Simulation summary

Q: What does r2SCAN+rVV10 with HSE06 band edges give for the W_Al defect in ordered Ga0.5Al0.5Sb (P-4m2) (alloy with ordered site occupancies)?
A: The highest stable charge state is 1 e.

Q: What does DD-RSH-CAM give for the As_Ga defect in ordered Ga0.25Al0.75P (P-43m) (alloy with ordered site occupancies)?
A: The highest stable charge state is 2 e and the lowest charge state that is stable is 0.00 e.

Task: estimate the r2SCAN with HSE06 band edges result for Nb on Ti's site in rhombohedral BaTiO3 (R3m) (remark: a further charge may be stable; this method missed its lab check).
Answer: highest stable charge state 1 e and lowest charge state that is stable 0.00 e

Task: estimate the DD-RSH-CAM result for the Ir_Cd defect in greenockite (CdS) (remark: a charge may not be stable).
Answer: highest stable charge state 3 e

Q: What does r2SCAN with HSE06 band edges give for the Mg_Zr defect in tetragonal ZrO2 (remark: a further charge may be stable)?
A: The highest stable charge state is 0.00 e.

Q: What does DFT-HSE06 give for the K_Sb defect in orthorhombic Sb2S3 (Wyckoff position 4c, coordinated by 6 S at an average distance of 2.84 Å) (remark: a further charge may be stable)?
A: The highest stable charge state is 0.00 e and the lowest charge state that is stable is -2 e.

Task: estimate the r2SCAN+rVV10 with HSE06 band edges result for the N_Te defect in BiSbTe3 (P2/m) (ordered alloy, site 2n, 1 × Sb + 2 × Bi at ⟨d⟩ = 3.04 Å) (remark: this method missed its lab check).
Answer: highest stable charge state 0.00 e and lowest charge state that is stable -1 e

Task: estimate the r2SCAN with HSE06 band edges result for the Mn_i defect in ordered AlSb0.125As0.875 (F-43m) (alloy with ordered site occupancies) (remark: a lower state may be missing).
Answer: highest stable charge state 2 e and lowest charge state that is stable 0.00 e